Computed values

| Formula | Space group | Case | expt. | Method | Remark | Result |
|---|---|---|---|---|---|---|
| Zn3Bi2 intermetallic | Pn-3m | under 1.5 GPa pressure | - | PW91 | - | calculated band gap 0.00 eV |
| sodium vanadium oxide (NaVO2) | R-3m | -1.5% (001) biaxial strain | unstrained NaVO2 (α-NaFeO2 type, R-3m): a = 3.01, c = 16.07 Å (approximate, recalculated lattice parameters) | DFT-PBEsol | not the ground state | lattice constant a 2.908 Å; lattice constant c 16.35 Å; density 4.397 g/cm³; mean distance to the nearest neighbour 2.096 Å; shortest distance from Na to its first shell of neighbours 2.320 Å; longest distance from Na to its first shell of neighbours 2.321 Å |
| VZr2CN2 | I4mm | - | - | MACE-MPA-0 (machine-learned potential) | - | volume 11.6 Å³/atom |
| InGaAlAs3 | P3m1 | - | - | PET-OMat-S (machine-learned potential) | - | energy of formation -0.32 eV/atom |
| VSn4S9Se | P3m1 | - | - | DFT (LDA) | - | volume 20.8 Å³/atom |
| HfZrNb2N4 | Pmmm | - | - | DFT-PBE | - | lattice constant a 3.174 Å; lattice constant b 4.494 Å; lattice constant c 6.364 Å; density 9.356 g/cm³; mean distance to the nearest neighbour 2.235 Å; shortest distance from Zr to its first shell of neighbours 2.247 Å |
| zirconium chloride (ZrCl4) | P2/c | under 2 GPa pressure | - | r2SCAN+D3(BJ) | - | calculated band gap 3.72 eV |
| Cs3PdF5 | P4/mbm | - | - | DFT-r2SCAN | - | energy of formation -2.51 eV/atom |